A full inhibitor layer of butanoic acid (bound by nPrCOOH → C4H7O* + O* + ½ H2) on clean molybdenum (110) surface (1.54 nm² supercell, coverage of 3.9 molecules/nm²) was studied in r²SCAN+rVV10 (remark: the first product reacted further), where its mean d_C-Mo at the adsorbate-surface interface equals 2.28 Å, its mean d_O-Mo at the adsorbate-surface interface equals 2.17 Å, its mean charge of a molecule's largest adsorbed fragment from Bader analysis equals -1.04 e and its change in the surface-normal dipole moment per cell compared with the uninhibited surface, positive if its positive end is on the vacuum side equals 0.63 e Å.